DFT results

[HSE06] Nb2Ni in Cmmm, Amm2 order: theoretical energy gap = 0.0 eV
[HSE06] MgMn3SeTe3 in Amm2 (remark: not the ground state): theoretical energy gap = 1.8 eV
[PBEsol] LiAlS2 (lithium aluminum disulfide) in R-3m: theoretical energy gap = 1.9 eV
[r2SCAN] TiAu2Zn in P4/mmm, on the lattice of TiAu2Al: theoretical energy gap = 0.0 eV
[HSE06] Lu2OS2 in P2_1/c, at 5 GPa: theoretical energy gap = 3.7 eV
[GW (G0W0@r²SCAN)] Sb2Ga3As5 in Imm2: theoretical energy gap = 1.2 eV
[PBE0@PBE] Hg3Zn5S7Se in P3m1: theoretical energy gap = 1.9 eV
[HSE06] Pb3MgS4 in P4/mmm, +1% biaxial strain in the (001) plane: theoretical energy gap = 0.9 eV
[HSE06] MnGaNO in Pca2_1 (remark: not the ground state): theoretical energy gap = 1.6 eV
[r2SCAN] Mn2S3 (manganese(III) sulfide) in R-3c: theoretical energy gap = 0.0 eV
[HSE06] ZrPdSi in Pnma, +1.5% biaxial strain in the (001) plane: theoretical energy gap = 0.0 eV
[PBEsol] Ba4CuAuAs2 in P4/mmm: theoretical energy gap = 0.2 eV